First-principles data

Mg₄Pt₃Au (space group #166)
functional: r2SCAN
mean atoms-in-molecules (AIM) charge on Mg: 1.63 e
mean atoms-in-molecules (AIM) charge on Pt: -1.72 e
mean atoms-in-molecules (AIM) charge on Au: -1.38 e

WCrPt₆ (space group #123)
functional: r2SCAN
W 5d orbital occupancy per atom: 4.7
tungsten 5d band centre (filled states only, Fermi level at zero): -4.13 eV
Cr 3d orbital occupancy per atom: 4.9
chromium 3d band centre (filled states only, Fermi level at zero): -1.79 eV
Pt 5d orbital occupancy per atom: 8.9
platinum 5d band centre (filled states only, Fermi level at zero): -3.97 eV

Ba₂SnBi₄ (space group #139)
functional: r2SCAN+rVV10
spectral width of the indefinite-permittivity range: 0.00 eV
⟨ε_2^inter⟩ (800–2500 nm): 31

TiCoPd₂ (space group #123)
functional: r2SCAN
Ti 3d orbital occupancy per atom: 2.8
titanium 3d band centre (filled states only, Fermi level at zero): -2.67 eV
Co 3d orbital occupancy per atom: 7.8
cobalt 3d band centre (filled states only, Fermi level at zero): -2.18 eV
Pd 4d orbital occupancy per atom: 9.2
palladium 4d band centre (filled states only, Fermi level at zero): -3.97 eV